[PBEsol+D3(BJ)] In2Al5P4Sb3 (No. 8): calculated widest gap near the Fermi level = 0.452 eV, calculated gap between filled and empty levels = 0.452 eV
[EV93] BaWO4 (No. 15), Se_{W} defect, site fraction 1/4: calculated widest gap near the Fermi level = 5.098 eV, calculated gap between filled and empty levels = 5.098 eV
[GW (G0W0 from r2SCAN)] Bi2O2Se (No. 139): calculated widest gap near the Fermi level = 1.101 eV, calculated gap between filled and empty levels = 1.101 eV
[HSE06] AgRhGeS4 (No. 74): calculated widest gap near the Fermi level = 1.568 eV, calculated gap between filled and empty levels = 1.568 eV